Computed values

Compound  Space group  System  Method  Average κL at 300 K (HSE06, BTE) [W/m-K]  Lowest directional lattice thermal conductivity at 300 K from the Boltzmann transport equation with HSE06 [W/m-K]  Anisotropy factor κ_lat(max)/κ_lat(min) at T = 300 K from the BTE with the HSE06 hybrid functional  Average phonon linewidth as a percentage of frequency at 300 K from a BTE calculation at the HSE06 level [%]  Proportion of lattice thermal conductivity due to interband phonon tunnelling at 300 K (Boltzmann transport, HSE06) [%]
Ag2 Cd1 Si1 Te4  I-42m, No. 121  temperature: 300  Boltzmann equation in the hybrid HSE06  1.26  1.12  1.18  4.30  7.37
Ge2 O6 Sn1  C2/c, No. 15  temperature: 300  Boltzmann equation in the hybrid HSE06  3.69  2.66  1.89  2.73  10.52